Computed values

HSE06 run on Ca₂Ag₈BiSb (P-4m2, tetragonal), +6.75% shear strain between [100] and [001] finished: calculated band gap = 0.00 eV
MS2 run on Ge4SiC (P3m1), -3% biaxial strain in the (0001) plane finished: calculated band gap = 0.00 eV
PBEsol run on Ag₅Li₃ (P4/mmm, tetragonal), at 12 GPa finished: calculated band gap = 0.00 eV
PBEsol run on CoNi₄Ru₃ (Cmm2, orthorhombic) finished: calculated band gap = 0.00 eV
HSE06 run on TaV3Au8 (Immm) finished: calculated band gap = 0.00 eV
HSE06 run on Sc₂ZrCo₃ (P4/mmm, tetragonal) finished: calculated band gap = 0.00 eV
HSE12s run on Co₃Pd₄Ni (Pmm2, orthorhombic), -0.5% uniaxial strain along [010] finished: calculated band gap = 0.00 eV
evGW@r²SCAN run on Li₉BiSb₂ (Immm, orthorhombic), +1.5% biaxial strain in the (001) plane (remark: doubtful: the k-mesh, or the interpolation on it, may be too coarse) finished: calculated band gap = 1.10 eV
DD-PBE0 run on SNF3 (Pnma), at 2 GPa finished: calculated band gap = 9.26 eV
r2SCAN run on CuMnO₂ (P-1, triclinic), -2% uniaxial strain along [100] finished: calculated band gap = 0.88 eV
HSE06 run on K₂PdS₂ (Cmc2₁, orthorhombic) finished: calculated band gap = 2.33 eV
PBEsol run on AgScInAl (Pmmm, orthorhombic) finished: calculated band gap = 0.00 eV
SOGGA11 run on Na₅NpO₆ (C2/m, monoclinic), +1.5% biaxial strain in the (100) plane finished: calculated band gap = 1.38 eV
r²SCAN+D3(BJ) run on C₉H₉ClN₂O₂ (P-1, triclinic), +2.4% biaxial strain in the (001) plane, other dimensions held finished: calculated band gap = 2.69 eV
HSE06+D3 run on B2Cl3I3 (P-6), at 1.5 GPa finished: calculated band gap = 3.44 eV
HSE06 run on SrRuS₃ (Pnma, orthorhombic) finished: calculated band gap = 0.00 eV